DFT results

r2SCAN gives an O atom (neighbours Ga at 1.90 Å (which has 4 O), Zn at 1.96 Å (4 O), Zn at 2.08 Å (3 O), In at 2.23 Å (5 O); 2.67 Å from the defect) at interstitial H (charge -1; as H on metal; nearest metals Zn at 1.6 Å, Zn at 1.7 Å, Ga at 3.0 Å, In at 3.1 Å and Zn at 3.1 Å) in low-density a-InGaZnO4 (ρ = 5.24 g/cm³) (remark: such values missed their lab check; a learned potential made the glass; usually not the lowest form at this charge; includes a lasting rearrangement of the glass) a ¹⁷O quadrupolar coupling constant C_Q of 2.37 MHz and a quadrupole asymmetry parameter η of 0.68.